compound	symmetry	functional	remark	result
rhombohedral MgPO3	R-3	HSE06	-	calculated minimum direct band gap 4.135 eV
rhombohedral ScZnAsSe	R3m	r2SCAN	without LO-TO splitting	top zone-centre optical mode 274 1/cm